DFT results

| Formula | Symmetry | Theory | Heat of formation [eV/atom] |
|---|---|---|---|
| monoclinic ordered In0.5Al0.5Te | C2/m, No. 12 | PBEsol | -0.24 |
| rhombohedral HfZnS3 | R-3c, No. 167 | r²SCAN | -1.33 |